Computed values

r2SCAN+D3(BJ) run on 1T-SnSSe, 2D sheet, 2 monolayers (remark: doubtful) finished: valence band maximum below the vacuum level = 6.2 eV